Simulation summary

- Ti₄CN₃ [Pm3̄m, cubic], 5 GPa: r2SCAN density of states within about 0.2 eV of the Fermi level 0.359 states/eV per atom